Simulation summary

With r²SCAN, we obtain for Pb2Ge2SeSTe2 [Pm] a ΔHf of -0.3 eV atom⁻¹. With r²SCAN, we obtain for cubic SbRh₃ [Pm3̄m, No. 221] a ΔHf of -0.3 eV atom⁻¹. Calculations on Ta2CoP [Amm2] with SevenNet-0 (machine-learned potential) (remark: doubtful: it relaxed to a cell whose proportions differ from the given one's by over 8%) yield a ΔHf of -0.7 eV atom⁻¹. With HSE06, we obtain for Zn3As2O8 [P-1] a ΔHf of -1.4 eV atom⁻¹. Calculations on tetragonal Pt₅AgP (platinum silver phosphide) [P4/mmm, No. 123] with OFR2 yield a ΔHf of -0.2 eV atom⁻¹. With r²SCAN, we obtain for Sr4O2SBr2 [C2/m] a ΔHf of -2.7 eV atom⁻¹. Calculations on monoclinic ordered AgGaS₁.₅Te₀.₅ [C2, No. 5] with PBEsol yield a ΔHf of -0.4 eV atom⁻¹. Calculations on InAlSi2 [P4/mmm] with RPA@r2SCAN yield a ΔHf of 0.4 eV atom⁻¹. Calculations on trigonal Ga₃Al₃Sb₄As₂ [P3m1, No. 156] with HSE06 (remark: doubtful: it includes the strain energy of another functional's geometry) yield a ΔHf of -0.3 eV atom⁻¹. With WC, we obtain for Ga2CS [I-42d] a ΔHf of -0.1 eV atom⁻¹. With r²SCAN, we obtain for tetragonal intermetallic MgScAu₂ [P4/mmm, No. 123] a ΔHf of -0.8 eV atom⁻¹. With LDA, we obtain for tetragonal intermetallic Au₄Zn [I4/mmm, No. 139] a ΔHf of -0.1 eV atom⁻¹. In the lab, Cu2ZnSnSe4 (I-4) shows a formation enthalpy of -391.91 kJ/mol, or -0.50773 eV/atom (298 K, calorimetry from elements). With HSE06, we obtain for Cu2ZnSnSe4 [I-42m] (remark: doubtful: it includes the strain energy of another functional's geometry) a ΔHf of -0.5 eV atom⁻¹. Calculations on orthorhombic intermetallic Ir₂PtZn₄ [Cmmm, No. 65] with HSE06 (remark: doubtful: it includes the strain energy of another functional's geometry) yield a ΔHf of -0.4 eV atom⁻¹. Calculations on SrSn2 [P-3m1] with PET-MAD-S 1.6 (machine-learned potential) yield a ΔHf of -0.6 eV atom⁻¹. Calculations on monoclinic Pd₃PtGe₄ (palladium platinum germanide) [Pm, No. 6] with r2SCAN+SOC (remark: doubtful: it includes the strain energy of another functional's geometry) yield a ΔHf of -0.4 eV atom⁻¹. With MACE-MPA-0 (machine-learned potential), we obtain for Sc3HfZr2P6 [C2/m] a ΔHf of -1.4 eV atom⁻¹. With RPA@r2SCAN, we obtain for BTeF [P3m1] a ΔHf of -1.1 eV atom⁻¹. With LDA, we obtain for Y2Pt3NiAl2 [P3m1] a ΔHf of -1.0 eV atom⁻¹. Calculations on ZnGe [Cm] with PET-MAD-S 1.6 (machine-learned potential) yield a ΔHf of 0.2 eV atom⁻¹. With SOGGA, we obtain for ScTiFe2Re2 [Imm2] a ΔHf of -0.2 eV atom⁻¹. Measurements on NbB2 (hexagonal, P6/mmm) find a formation enthalpy of -246.9 kJ/mol. Calculations on NbB2 [P63/mmc] with PET-OMat-S (machine-learned potential) yield a ΔHf of -0.6 eV atom⁻¹. With r²SCAN, we obtain for monoclinic ordered In₀.₂₅Ga₀.₇₅Sb₀.₂₅As₀.₇₅ [Pm, No. 6] a ΔHf of -0.3 eV atom⁻¹. With vdW-DF, we obtain for hexagonal K₂AuCuTe₂ (potassium gold copper telluride) [P6̄m2, No. 187] (remark: doubtful: it includes the strain energy of another functional's geometry) a ΔHf of -0.6 eV atom⁻¹.